Calculations on BrCl$_{2}$CuIRb$_{2}$ (Amm2, orthorhombic) with r2SCAN meta-GGA (remark: not the ground state) yield a calculated band gap of 0.57 eV.